Computed values

* amorphous HfO2 with 6.7 F per nm², ligand transfer F* + Ga(CH3)3 → CH3* + GaF(CH3)2, which hands CH3 to a top Hf atom (originally bonded to 5 F and 1 O), 1.19 nm² cell: RPBE//r2SCAN+rVV10 (remark: r2SCAN+rVV10 missed its lab check on barriers; a higher saddle may lie on the way; a lower path may exist; a more strongly bound state lies off this path; one patch of a glass that a learned potential made; the barrier may be largely the molecule's release from another site; the saddle may be that of another motion; the surface is metastable, as it has a lower form) largest cumulative energy rise from any state to a later one on the reaction and desorption pathway 1.23 eV
* hydrogen in-diffusion at the ferromagnetic cobalt(0001) surface, H coverage 14.7 nm⁻² (7 per cell), least strongly bound atom, lowest-energy adsorption site → lowest-energy subsurface site (depth ≤ 2.15 Å), others stay on the surface: BEEF-vdW on rescaled rev-vdW-DF2 geometries (remark: not checked against measurements; the saddle leads to a state with another adatom moved) energy barrier for the entire pathway, neglecting zero-point vibrational energy 0.75 eV
* α-cristobalite SiO₂(101) at a single-silanol coverage of 4.9 groups/nm², etch step (*O)3SiF + HCl(g) + H2O(g) → (*O)2SiClF + *OH + H2O(g) (HCl breaking the Si-O back bond, with H2O as the proton's relay), simulation cell of 1.63 nm²: HSE06-D3(BJ)//r2SCAN+rVV10 (remark: r2SCAN+rVV10 missed its lab check on barriers; a better way to the gas may need less; a higher saddle may lie on the way; a proton is already shared or passed in the adsorbed state) max(E_later − E_earlier) over all pairs of states on the reaction pathway, desorption included 2.16 eV
* out-diffusion of nitrogen at the (111) face of molybdenum, N coverage 9.7 nm⁻² (5 per cell), least strongly bound atom, lowest-energy site at depth 2.15–4.3 Å → lowest-energy subsurface site at depth ≤ 2.15 Å, others stay on the surface: r2SCAN+rVV10 on rescaled rev-vdW-DF2 geometries (remark: not checked against measurements; the layer reconstructs the surface, and other reconstructions may be lower; a whole plane shifted sideways, so it may depend on the slab's size; the saddle leads to a state with another adatom moved) energy barrier for the entire pathway, neglecting zero-point vibrational energy 1.01 eV
* B diffusion into the Rh(100) surface, from the most stable adsorbed state of B to its most stable absorbed state at depth ≤ 2.15 Å, at 1.7 atoms/nm²: RPBE on rescaled rev-vdW-DF2 geometries (remark: not checked against measurements) energy barrier for the entire pathway, neglecting zero-point vibrational energy 1.22 eV
* β-Si₃N₄(0001) with 6.0 Si-H and 6.0 NH per 100 Å², etch step (*N)2(*NH)SiH + HF(g) + H2O(g) → (*N)(*NH)SiHF + *NH + H2O(g) (HF breaking the Si-N back bond (to *N), with H2O as the proton's relay), simulation cell of 1.50 nm²: HSE06-D3(BJ)//r2SCAN+rVV10 with a ωB97M-V cluster correction (remark: r2SCAN+rVV10 missed its lab check on barriers; a better way to the gas may need less) max(E_later − E_earlier) over all pairs of states on the reaction pathway, desorption included 0.93 eV
* (2×1)-reconstructed Si₀.₅Ge₀.₅(100) surface with each dimer atom capped by a single hydrogen atom, reaction Si-H* + Sn(NMe2)4 → Si-Sn(NMe2)3* + HNMe2 (ligand exchange on a hydrogen-ended surface), A = 1.22 nm² per surface cell: RPBE//r2SCAN+rVV10 (remark: not checked against measurements; includes a rearrangement after desorption; one random arrangement of the alloy; the saddle may be that of another motion) max(E_j − E_i) over all states i and later states j of the reaction path, including the desorbed state 1.02 eV
* S diffusing outward at the Ni(100) surface in the ferromagnetic state, 1.8 S atoms/nm² coverage, out of the favoured site 2.15 to 4.3 Å below the surface into the favoured surface site: r2SCAN+rVV10 on rescaled rev-vdW-DF2 geometries (remark: not checked against measurements; a host atom moved far off its site; the saddle leads to a state with a displaced host atom) energy barrier for the entire pathway, neglecting zero-point vibrational energy 0.00 eV
* near-surface diffusion of F deeper into Ni/Si-terminated NiSi(111), lattice parameters ordered b < a < c, most weakly bound atom from the F adlayer of 5.2 atoms nm⁻² (4 per cell), remaining adatoms untouched on the surface, moving from its lowest-energy site at 0–2.15 Å depth to its lowest-energy site at 2.15–4.3 Å depth: rev-vdW-DF2 (remark: not checked against measurements; metastable, as a structure with another adatom moved lies lower) energy barrier for the entire pathway, neglecting zero-point vibrational energy 0.40 eV, ΔE_ZPE (transition state minus initial state) -0.01 eV
* α-Al₂O₃(0001) hydroxylated to 15.3 bridging OH/nm², reaction O-H* + Ge(OMe)4 → O-Ge(OMe)3* + MeOH (first ligand exchange), in-plane supercell area of 1.37 nm²: rev-vdW-DF2//r2SCAN+rVV10 (remark: r2SCAN+rVV10 missed its lab check on barriers; a higher saddle may lie on the way; no saddle was found) overall barrier E_b (biggest climb from any state to a downstream state, up to and including desorption) 0.70 eV
* near-surface diffusion of P deeper into Co/Si-terminated CoSi₂(110), from the most stable adsorbed state of P to its most stable absorbed state at depth ≤ 2.15 Å, at 1.2 atoms/nm²: rev-vdW-DF2 (remark: not checked against measurements; the saddle leads to a state with a displaced host atom) energy barrier for the entire pathway, neglecting zero-point vibrational energy 3.40 eV, ΔE_ZPE (transition state minus initial state) -0.01 eV, attempt frequency at 300 °C 3.6e+12 s⁻¹
* (011̄2)-oriented InF₃ surface, ligand transfer F* + BBr3 → Br* + BFBr2, which hands Br to a top In atom (originally bonded to 6 F), surface area of 1.17 nm² per cell: HSE06-D3(BJ)//r2SCAN+rVV10 (remark: r2SCAN+rVV10 missed its lab check on barriers; a more strongly bound state lies off this path; includes a rearrangement after desorption; no saddle was found) largest cumulative energy rise from any state to a later one on the reaction and desorption pathway 0.43 eV